slab model of the orthorhombic Pca21 Hf0.5Zr0.5O2 (001) surface (free-standing, 6 cation layers), polar axis ∥ c, alternating Hf/Zr planes, 2 NH3 added per face per 26 Å², +/− faces from as-cut P
functional: one-shot HSE06 on r2SCAN+rVV10 orbitals and geometries
remark: not checked against measurements; the film left that phase as it relaxed, and what it became depends on the search; sensitive to the arrangement of H; the k-mesh can miss a band edge
ionization energy at the positive polar face: 4.50 eV
ionization potential (IP) of the negative polar face: 5.67 eV